First-principles data

When the recoil ejection of In from the surface of clean (110) surface of InAs (individual trajectory of indium recoiling perpendicularly outward from 0.72 Å below the slab's highest atom, initial kinetic energy 6.49 eV, 3 In–As bonds to the surface, 0 K, 1.57 nm² cell) is calculated with r²SCAN molecular dynamics, the atomic-sphere magnetic moment of the In at t = 16.28 fs is 0.00 Bohr magnetons, the atomic-sphere magnetic moment of the In at t = 33.99 fs is 0.00 Bohr magnetons, the atomic-sphere magnetic moment of the In at t = 50.29 fs is 0.00 Bohr magnetons, the atomic-sphere magnetic moment of the In at t = 71.73 fs is 0.09 Bohr magnetons, the atomic-sphere magnetic moment of the In at t = 94.18 fs is 0.04 Bohr magnetons and the atomic-sphere magnetic moment of the In at t = 113.84 fs is 0.02 Bohr magnetons. We ran r²SCAN+rVV10 on one NH3 molecule in TiSi2O6 (amorphous) (static, min.-energy site, 1 cell, d(center–nearest atom) = 2.16 Å in pristine glass, min. contact d(N···Ti) = 2.27 Å) (remark: a learned potential made the glass; bonds of the glass change) and found that its harmonic vibrational frequency of the guest's 7th highest mode with the glass atoms frozen is 600 cm-1, its harmonic vibrational frequency of the guest's 8th highest mode with the glass atoms frozen is 520 cm-1, its harmonic vibrational frequency of the guest's 9th highest mode with the glass atoms frozen is 330 cm-1, its harmonic vibrational frequency of the guest's 10th highest mode with the glass atoms frozen is 220 cm-1, its harmonic vibrational frequency of the guest's 11th highest mode with the glass atoms frozen is 170 cm-1 and its harmonic vibrational frequency of the guest's 12th highest mode with the glass atoms frozen is 130 cm-1. We ran r²SCAN+rVV10//rev-vdW-DF2 on the bond-breaking step H2O* → OH* + hydrogen adatom on ruthenium (0001) with a preadsorbed PF3 density of 2.9 nm⁻² (in-plane cell area 1.02 nm²) (remark: the same calculation in rev-vdW-DF2 missed its lab check on clean surfaces' barriers) and found that its Ea from the adsorbed reactant is 0.94 eV, its transition-state energy relative to the separately adsorbed products is 1.40 eV and its coverage-induced shift of the transition-state energy from its clean-surface value, both relative to the gas phase is -0.04 eV. When the second transition state in the aqueous oxidation of the Ge-Ge bond of Ge(OGeH3)3-GeH3 (a cluster model of germanium under its native oxide) by peracetic acid (3 further explicit waters, etchant at 1 mol/L, multistep oxidation; at this point: Ge-O forms, Ge-Ge breaks, O-O breaks and 2 H transfers) is calculated with ωB97M-V/SMD//B3LYP-D4, the Ge–Ge(leaving group) Wiberg bond index is 0.63, the central Ge atomic charge (IAO) is 1.42 e and the net atomic charge of the leaving Ge from IAO population analysis is 0.27 e. When an O vacancy in the near-interface region of the SiO2/4H-SiC stack with polar interfaces, model 3 (4.4 Å into amorphous SiO2 from interface 2 (C face, (000-1), of 4H-SiC), site bonded to 2 Si) is calculated with HSE06 (remark: one site in one model; this method missed its lab check), the U_eff = E(q+1) + E(q−1) − 2E(q) at q = +1 is -2.05 eV. We ran r²SCAN ΔSCF on r²SCAN+rVV10 geometries on a Cl atom (bonded to 3 Ta of the surface; one of 5 alike) of reacted Si2Cl6 (split into ClSi (on Ta), 5 × Cl (on Ta) and Si (on Ta)) on adsorbate-free Ta(110) (surface coverage 0.81 nm⁻²) (remark: not checked against measurements; other products may be lower) and found that its BE(Cl 2p3/2) + Φ(adsorbate-free surface) − BE(Cl 2p3/2, Cl bonded to Si in Si2Cl6 gas) is -2.06 eV, its Cl 2p3/2 BE shift, initial-state part (adsorbate-free surface WF added, reference: Cl bonded to Si in gas-phase Si2Cl6) is 0.80 eV and its electronic relaxation part of the work-function-corrected chlorine 2p3/2 XPS shift vs. Cl attached to Si in Si2Cl6 vapour (Φ of the adsorbate-free surface added) is -2.86 eV. When an O atom (bonded to 2 In and 1 Ga; 3.47 Å from the defect) at interstitial H (charge +1; as a hydroxyl; nearest metals In at 2.5 Å, Ga at 2.5 Å, Ga at 2.7 Å, Ga at 3.1 Å and Ga at 3.1 Å) in amorphous In-Ga-O with In:Ga = 1:1 is calculated with r²SCAN (remark: not checked against measurements; a learned potential made the glass; includes a lasting rearrangement of the glass; without the cell's charged background, about 0.2 eV higher per unit of positive charge; with the core hole its sign may differ), the ΔEB(O 1s, initial state) with respect to the pristine-film O average is 0.47 eV and the initial-state oxygen 1s core-electron binding energy minus that of the same atom without the defect is 0.43 eV. When a surface Al atom (bonded to 3 O, and to Br of the adsorbate; 0.1 Å below the adsorbate-free surface's top heavy atom) beside reacted HBr (split into Br (on Al) and H (on O)) on bare a-Al2O3 (surface coverage 0.90 nm⁻²) is calculated with PBEsol ΔSCF on r²SCAN+rVV10 geometries (remark: its lab check passed, but had no case like this; one small patch, and a learned potential made the glass; other products may be lower), the Al 2p3/2 CLS relative to the substrate component is -0.06 eV. When acetic acid adsorbed on α-quartz SiO2(10-10) with 7.6 vicinal silanols per nm² (molecularly adsorbed at 0.76 per nm²) is calculated with rev-vdW-DF2//r²SCAN+rVV10 (remark: the same calculation in r2SCAN+rVV10 missed its lab check), the adsorption energy (negative if bound) is -0.72 eV. When an O atom (neighbours Ga at 1.85 Å (which has 4 O), Ga at 1.87 Å (3 O), Zn at 2.17 Å (6 O); 2.92 Å from the defect) at an O vacancy (charge 0; the missing O was bonded to 2 Ga and 1 Zn; nearest metals Ga at 1.5 Å, Ga at 1.7 Å, Zn at 2.2 Å, Ga at 3.2 Å and Ga at 3.3 Å) in amorphous Ga-Zn-O with Ga:Zn = 2:1 is calculated with r²SCAN with a full core hole (remark: such values missed their lab check; a learned potential made the glass), the O K-edge NEXAFS onset shift referenced to the same atom without the defect is -1.07 eV and the O K-edge absorption centroid shift relative to the same atom without the defect is 0.17 eV. When zirconium substituting for hafnium neighboring scandium substituting for hafnium in hafnia [No. 29] (charge 0, spin 1/2, about C1 symmetry, nucleus: Sc with 7 O at 2.11 to 2.30 Å, part of the defect, 2.16 Å from the atom with the most spin) is calculated with HSE06 (remark: not checked against measurements; the electron may be partly the host's own), the nuclear quadrupole coupling constant of ⁴⁵Sc is 9.45 MHz and the nuclear quadrupole coupling asymmetry η is 0.71. We ran HSE06 on lanthanum substituting for zirconium neighboring carbon substituting for oxygen in ordered Hf0.5Zr0.5O2 [No. 7] (polar orthorhombic phase, Hf and Zr in alternate (001) planes, charge 0, spin 1/2, on the O site with 1 Hf and 2 Zr at a mean 2.11 Å, about C1 symmetry, nucleus: O with 2 Zr at 2.00 to 2.20 Å and 1 Hf at 2.10 Å, 2.85 Å from the atom with the most spin) and found that its ¹⁷O Fermi contact term is -9.53 MHz, its uniaxial hyperfine constant b of the oxygen-17 nucleus (A∥ = a + 2b) is -3.32 MHz, its ¹⁷O quadrupolar coupling constant CQ is 0.98 MHz, its nuclear quadrupole coupling asymmetry η is 0.79, its N↑ − N↓ in the atom's Voronoi cell is 0.026 electrons and its Ns↑ − Ns↓ in the atom's PAW sphere is 0.001 electrons.